PET-MAD-S 1.6 (machine-learned potential) gives the (11$\bar{2}$0) facet of NbMoCN (space group P6$_{3}$mc) (4.4 Å thick film) a γ$_{surf}$ of 2.9 J m-2. SevenNet-0 (machine-learned potential) gives AuTl$_{2}$ (space group I4/mcm) an E$_{form}$ of 0.0 eV atom⁻¹.